| crystal | space group | method | result |
|---|---|---|---|
| LaPtZn | P-62m | r²SCAN | Zn quadrupolar coupling magnitude 10.1 MHz; highest Zn NQR frequency 3.02 MHz |
| CsI | Fm-3m | r²SCAN shifted to the HSE06 gap+SOC | photon energy hν at the 10 per micron onset of direct absorption 5.21 eV; absorption coefficient at 589 nm from direct transitions 0.00 per μm; ideal solar cell efficiency for a 0.5 μm thick absorber with direct absorption only 0.0 % |
| LiZrPt | Cmcm | r²SCAN | orbital-resolved DOS at EF for Zr 4d (eV⁻¹ per Zr atom) 0.87; orbital-resolved DOS at EF for Pt 5d (eV⁻¹ per Pt atom) 0.16 |
| triclinic C16H16ClNO2S | P-1, #2 | r²SCAN+rVV10 | number of 2p electrons per nitrogen atom in filled states 3.5; N 2p-band center vs. VBM (occupied states) -6.36 eV; number of 3p electrons per sulfur atom in filled states 1.6; S 3p-band center vs. VBM (occupied states) -7.23 eV; number of 3p electrons per chlorine atom in filled states 5.0; Cl 3p-band center vs. VBM (occupied states) -3.84 eV |
| Ba3ZrAs3 | Cmce | r²SCAN+rVV10 | calculated minimum vertical gap between the valence and conduction bands 0.14 eV |
| tetragonal Sn3GaPd4Sr2 | P-4m2, #115 | r²SCAN | bare plasma frequency ωpl 4.79 eV; Fermi velocity vF (rms) 6.25 ×10⁵ m/s; product of resistivity and mean free path 13.8 ×10⁻¹⁶ Ω m²; minimum unscreened plasma frequency 3.70 eV; maximum plasma frequency 5.25 eV; figure of merit ρλ along the optimal transport axis 11.1 ×10⁻¹⁶ Ω m² |
| tetragonal V2CePbO8 | I-4m2, #119 | r²SCAN | bulk modulus divided by modulus of rigidity 3.28; longitudinal wave speed cL 5.36 km/s; transverse sound velocity 2.50 km/s; Debye-averaged speed of sound 2.81 km/s; T_Debye 343 K; κph,min 0.97 W/(m K) |
| CsPb2PdBr8 | P-1 | HSE06 | calculated energy gap 1.4 eV |
| CsRbCu2Se2 | P21/m | r²SCAN+rVV10 | number of 4p electrons per selenium atom in filled states 5.1; Se 4p-band center vs. VBM (occupied states) -2.46 eV |
| monoclinic MnSiB | P21/m, #11 | r²SCAN | bare plasma frequency ωpl 1.22 eV; Fermi velocity vF (rms) 2.39 ×10⁵ m/s; product of resistivity and mean free path 83.1 ×10⁻¹⁶ Ω m²; minimum unscreened plasma frequency 0.82 eV; maximum plasma frequency 1.54 eV; figure of merit ρλ along the optimal transport axis 53.9 ×10⁻¹⁶ Ω m² |
| Ca2CuIn6Sn2 | P4/mmm | r²SCAN | ε2^inter(0.5 eV) 116; ε2^inter(0.75 eV) 73; ε2^inter(1 eV) 57; ε2^inter(1.25 eV) 39; ε2^inter(1.5 eV) 31; ε2^inter(2 eV) 23 |
| Er6IrI10 | P-1 | r²SCAN+rVV10 | bulk modulus divided by modulus of rigidity 1.50; longitudinal wave speed cL 2.53 km/s; transverse sound velocity 1.50 km/s; Debye-averaged speed of sound 1.66 km/s; T_Debye 150 K; κph,min 0.28 W/(m K) |